At the r2SCAN level, HoTbSi₂O₇ (space group C2) shows a hole mass (at 3° from [10−1]) of 1.8 m_e, a hole mass (along b) of 4.9 m_e and a hole mass (at 19° from [101]) of 4.9 m_e.
At the r2SCAN level, LiCa2Si3 (space group Pnnm) shows a unscreened plasma energy of free electrons of 2.53 eV, a least unscreened plasma energy over polarisations of 0.61 eV, a lowest plasmon of 14.04 eV, a sunlight absorbed by an opaque piece of 60 %, a daylight through a 10 nm film of 32 % and a width of hyperbolic range of 0.69 eV.
At the r2SCAN level, NiCoSi₄ (space group R3̄m) shows a resistivity times mean free path along worst axis of 15.9 ×10⁻¹⁶ Ω m².
According to r2SCAN, thiospinel nickel cobalt sulfide has a field gradient's asymmetry (S) of 0.00, a quadrupole coupling size (S) of 0.611 MHz and a highest NQR line (S) of 0.306 MHz.
At the r2SCAN level, AlSr₃SbO₇ (space group I4mm) shows an electron mass (in the ab plane) of 0.47 m_e and an electron mass (along c) of 1.2 m_e.
According to r2SCAN, KIn(SeO3)2 (space group Pnma) has a computed least direct gap of 3.87 eV.
At the r2SCAN level, In₂BaGe (space group Cmcm) shows a field gradient Vzz (Ba) of 1.61 ×10²¹ V/m², a field gradient's asymmetry (Ba) of 0.69, a quadrupole coupling size (Ba) of 9.20 MHz, a highest NQR line (Ba) of 4.95 MHz, a field gradient Vzz (Ge) of 2.85 ×10²¹ V/m² and a field gradient's asymmetry (Ge) of 0.20.
According to r2SCAN, ScMg3 (space group P4/mmm) has a states at the Fermi level per eV per atom of its element (Sc 3d) of 1.79.
At the HSE06 level, Cu₂Fe₅P₆O₂₄ (space group P1̄) shows a computed least direct gap of 1.61 eV.
At the r2SCAN level, Al₇C₃N₃ (space group P6₃mc) shows a unscreened plasma energy of free electrons of 1.60 eV, a least unscreened plasma energy over polarisations of 0.11 eV, a lowest plasmon of 0.97 eV, a width of clear window above plasmon of 3.23 eV, a sunlight absorbed by an opaque piece of 81 % and a daylight through a 10 nm film of 88 %.
At the r²SCAN+rVV10 level, C17H19ClN2O (space group P-1) shows a mean Bader basin volume (C) of 9.6 Å³, a mean Bader basin volume (H) of 6.6 Å³, a mean Bader basin volume (O) of 16.4 Å³, a mean Bader basin volume (N) of 12.7 Å³ and a mean Bader basin volume (Cl) of 31.2 Å³.
At the r2SCAN level, ZrPdPtAl (space group F-43m) shows a density of 10.5 g/cm³.
At the HSE06 level, NiScF6 (space group R-3) shows a computed least direct gap of 3.66 eV.
According to r2SCAN, CmCd₃P₃ (space group P6₃/mmc) has a mean Bader charge (Cm) of 1.66 e, a mean Bader charge (Cd) of 0.62 e and a mean Bader charge (P) of -1.17 e.
At the r2SCAN level, Zn₂RuSc₈ (space group C2/m) shows a volume of 20.9 Å³/atom.
According to r²SCAN+U shifted to the HSE06 gap, CoTi2O5 (space group C2/c) has a refractive index at 589 nm (perpendicular to the ab plane) of 2.37, a refractive index at 589 nm (along b) of 2.38 and a refractive index at 589 nm (along a) of 2.45.
According to r²SCAN+U, CrO₂ (chromium dioxide) (space group Pnma) has a mean Bader basin volume (Cr) of 6.9 Å³ and a mean Bader basin volume (O) of 12.2 Å³.
At the r2SCAN level, YSc2Au3 (space group P4/mmm) shows an elastic constant (C11) of 147 GPa, an elastic constant (C12) of 89.4 GPa, an elastic constant (C13) of 88.6 GPa, an elastic constant (C33) of 151 GPa, an elastic constant (C44) of 42.2 GPa and an elastic constant (C66) of 49.3 GPa.
At the HSE06 level, CoOs(NH3)6(SCN)6 (space group P-1) shows a computed least direct gap of 1.49 eV.
According to r2SCAN, InZr₃N (space group P4/mbm) has a reflectance (450 nm) of 49 %, a reflectance (550 nm) of 53 %, a reflectance (633 nm) of 51 % and a reflectance (650 nm) of 51 %.
According to r2SCAN, CuZn(SO4)2 (space group P21/c) has a net moment of 0.00 μB/atom.
According to r2SCAN, Na₅B₂P₃O₁₃ (space group P2₁) has an electron density of states mass of 0.54 m_e, an effective density of conduction states at 300 K of 1e+19 per cm³, a distance to the next conduction band of 1.08 eV, a hole mass of 25 m_e, a hole density of states mass of 13 m_e and an effective density of valence states at 300 K of 1.2e+21 per cm³.
According to r²SCAN+rVV10, PdAg₂Rb₂Cl₆ (space group C2/m) has a mean Bader charge (Rb) of 0.87 e, a mean Bader charge (Ag) of 0.55 e, a mean Bader charge (Pd) of 0.62 e and a mean Bader charge (Cl) of -0.57 e.
At the r²SCAN+U level, NiCaP₂O₇ (space group P2₁/c) shows an electron density of states mass of 18 m_e, an effective density of conduction states at 300 K of 1.9e+21 per cm³, a distance to the next conduction band of its spin of 0.00 eV, a hole mass of 5.4 m_e, a hole density of states mass of 5.4 m_e and an effective density of valence states at 300 K of 3.1e+20 per cm³.